First-principles data

Task: estimate the mBEEF result for BaCaZnAs2 in Cmc21, no. 36.
Answer: m_h* (harmonic average over directions) 0.368 m_e

Task: estimate the BEEF-vdW result for RbCu3S2 in C2/m, no. 12.
Answer: theoretical minimum direct energy gap 0.597 eV

Task: estimate the r²SCAN+D3(BJ) result for GeSiC2 in P-6m2, no. 187 (at 3 GPa).
Answer: volume change -7.938 %

Task: estimate the r2SCAN result for Hg4ZnSe2Te3 in R3m, no. 160 (-3% biaxial strain in the (11-20) plane).
Answer: ΔE vs. the undeformed cell 12.26 meV atom⁻¹ and ⟨σ_∥⟩ (tension positive) -2.079 GPa